ordered Si0.375Ge0.625 (space group Pmm2) by DFT-PBEsol => volume per atom 21.6 A^3/atom
RbAgC2 (space group P4/mmm) by HSE06+BSE => lowest direct exciton binding energy 1.162 eV, lowest bright exciton energy 3.060 eV, real part of the complex refractive index at 589 nm with excitonic effects 2.133
LiKSTe4 (space group I-4) by SCAN => volume per atom 36.2 A^3/atom
MgHgTe2 (space group Pmn21), at 1 GPa by PBEsol+D3(BJ) => theoretical E_gap 0.74 eV
ordered Mg0.5Zn0.5S0.75Te0.25 (space group Cmmm) by DFT-r2SCAN => lowest zone-center optical phonon frequency (negative if imaginary) -119.9 1/cm
PtTe (space group R-3m), +2.4% uniaxial strain along [1-100], other dimensions held by rVV10 => lowest zone-center optical phonon frequency (negative if imaginary) 76.42 1/cm
InGa2P2As (space group I-4m2) by PET-OMat-S (machine-learned potential) => heat of formation -0.31 eV/atom
Sr3PbO4 (space group Amm2) by r2SCAN+rVV10 => volume per atom 17.2 A^3/atom
Ti3Au (space group P4/mmm) by EAM (force field) (remark: doubtful: it relaxed to a cell whose proportions differ from the given one's by over 8%) => lowest zone-center optical phonon frequency (negative if imaginary) 79.42 1/cm
MgCu2SnTe4 (space group P-42m) by DFT-HSE06 => density of states N(E) averaged over approximately EF ± 0.2 eV 0.060 states/eV per atom
TiNbRu3Ga (space group Amm2), -3% uniaxial strain along [001] by DFT-HSE06 => density of states N(E) averaged over approximately EF ± 0.2 eV 0.106 states/eV per atom, E_strained − E_unstrained 13.70 meV per atom, σ_uniaxial (tensile > 0) -10.13 GPa
K2AsF5 (space group I4mm) by rSCAN => volume per atom 16.6 A^3/atom
Mg2Si2P3Bi (space group C2) by DFT-HSE06 => theoretical E_gap 1.42 eV
CrAlH6 (space group R-3) by DFT-HSE06 => volume per atom 8.5 A^3/atom
Sn2TiSe4Te2 (space group C2/m), at 4.5 GPa by rVV10 => lowest zone-center optical phonon frequency (negative if imaginary) 41.12 1/cm
ordered W0.75Mo1.25Ta (space group Imm2) by EAM (force field) => bulk modulus B 249 GPa
TiW3CN3 (space group P-6m2) by DFT-r2SCAN => density of states N(E) averaged over approximately EF ± 0.2 eV 0.251 states/eV per atom
ordered GaAs0.5Sb0.5 (space group Cm) by PET-OMat-S (machine-learned potential) => lowest zone-center optical phonon frequency (negative if imaginary) 45.47 1/cm
ordered Ba0.5Ca0.5HOAt (space group Cm) by r2SCAN+D3(BJ) => electron effective mass m* 0.28 m₀
GeTe3 (space group P4/mmm) by DFT-PBEsol => bulk modulus B 57 GPa
TaNb2 (space group Cmmm) by DFT-r2SCAN => density of states N(E) averaged over approximately EF ± 0.2 eV 1.401 states/eV per atom
CaMgZn2Ga (space group I-4m2) by DFT-r2SCAN => density 4.349 g/cc, mean NN distance 2.685 Å, unit cell dimension a 4.236 Å, c lattice constant 11.27 Å, average nearest-neighbor distance at the 4-coordinate Ga site 2.652 Å
CoGe2 (space group Fm-3m), on the lattice of CoSi2 by SCAN+rVV10 => density of states N(E) averaged over approximately EF ± 0.2 eV 0.365 states/eV per atom, mean carrier speed at the Fermi energy 7.558 10⁵ m/s, largest on-site spin moment 0.000 μB
LaPbSbO6 (space group P312), +2% biaxial strain in the (11-20) plane by DFT-HSE06 => theoretical direct band gap 3.728 eV
inverse spinel Mg2TiO4 (space group Imma) by DFT-PBEsol => volume per atom 10.7 A^3/atom
HfTa3C2N2 (space group P3m1) by SCAN (remark: doubtful: it includes the strain energy of another functional's geometry) => heat of formation -0.73 eV/atom
ordered LiMg0.5Cd0.5N (space group R3m) by DFT-HSE06 => theoretical direct band gap 1.363 eV
barium fluorosilicate (space group R-3) by DFT-PBEsol => static dielectric constant κ 8.5
AlTe (space group R3m), at 4 GPa by rev-vdW-DF2 => volume per atom 28.0 A^3/atom
Rb2Li2OBr2 (space group I4/mmm) by BLYP+D3 => theoretical direct band gap 2.145 eV
Sr3PCl3 (space group Pm-3m) by PET-OMAD-S (machine-learned potential) => heat of formation -2.08 eV/atom
NbW2TiC4 (space group Cmm2) by DFT-r2SCAN => density of states N(E) averaged over approximately EF ± 0.2 eV 0.644 states/eV per atom